compound & space group & theory & calculated band-gap energy [eV] \\
\hline
La$_{3}$O$_{3}$S & R$\bar{3}$, #148 & GW (G0W0@r2SCAN) & 1.13 \\
Rb₂CaMnCl₆ & No. 225 & HSE06 hybrid DFT & 5.71 \\
AgGa4Al3 & C2/m & r2SCAN meta-GGA & 0.00 \\
NaSrCrO$_{4}$ & P2$_{1}$/m, #11 & HSE06 hybrid DFT & 2.49 \\